Computed values

Compound  Symmetry  System  measured  Theory  Remark  Result
RhC6N6H3  P-31m  on the lattice of CoC6N6H3  -  r²SCAN  -  mean electron mass 1.52 m_e
ordered PtSe1.2Te0.8  P-3m1, #164  -  -  r2SCAN+rVV10  -  lattice constant a 3.871 Å; lattice constant c 25.79 Å; density 9.720 g/cm³; mean distance to the nearest neighbour 2.591 Å
SrTi3O7  P21/m  +2% uniaxial strain along [100]  -  HSE  -  theoretical smallest direct gap 4.365 eV
Ag3SCl2  Immm, #71  -  -  SevenNet-l3i5 (machine-learned potential)  doubtful: it relaxed to a cell whose proportions differ from the given one's by over 8%  volume 20.8 Å³/atom
SiBi4Te7  P-3m1, #164  biaxially strained by -1.5% in the (0001) plane  -  GFN1-xTB (tight binding)  -  energy relative to the unstrained cell 2.063 meV/atom; mean in-plane stress, positive in tension -0.781 GPa
SnNi2Co2U  Imm2, #44  biaxially strained by +3.6% in the (100) plane  -  TM  doubtful: the average over energy may be far from the value at the Fermi level itself, and can even change the other way  density of states within about 0.2 eV of the Fermi level 1.231 states/eV per atom
SrCO3  R32, #155  -  SrCO3 (aragonite type, Pnma): refractive index 1.62 (average over the principal directions)  HSE06+BSE  -  binding energy of the lowest direct exciton 2.725 eV; energy of the lowest bright exciton 5.526 eV; refractive index at 589 nm with excitons 1.688
RbGaAsH  P63mc  -  -  DD-r2SCANH  -  theoretical band gap 1.95 eV
C3H12AlN  R3m, #160  biaxially strained by +1.2% in the (11-20) plane  -  rVV10  -  energy relative to the unstrained cell -0.050 meV/atom; mean in-plane stress, positive in tension 0.128 GPa
NbMnRhAl  F-43m  -  -  GGA-PBEsol  -  theoretical band gap 0.00 eV
GaRuMn2  P4/mmm, #123  8 GPa  -  r²SCAN  -  change in volume -4.654 %
C4O2Se4  P2_1/c, #14  -  -  MACE-MPA-0+D3(BJ) (machine-learned potential)  doubtful: it relaxed to a cell whose proportions differ from the given one's by over 8%  volume 19.6 Å³/atom
GaCr3Mn2S8  R-3m, #166  -  -  HISS  not the ground state  largest spin moment on one atom 4.499 μB
Pt2NiCo  P-6m2, #187  -  -  TM  doubtful: it includes the strain energy of another functional's geometry  energy of formation -0.01 eV/atom
Cd2CrAlO5  Ima2  -  -  r²SCAN  -  largest spin moment on one atom 2.830 μB
Al4Ga3Ba2Ge  P-4m2, #115  -  -  HSE03  -  density of states within about 0.2 eV of the Fermi level 0.185 states/eV per atom